Calculated properties

1. trigonal CdHgS₂ (cadmium mercury sulfide) [P3m1], (112̄0) face, 10.4 Å film: DFT (PBEsol) ionization energy 5.73 eV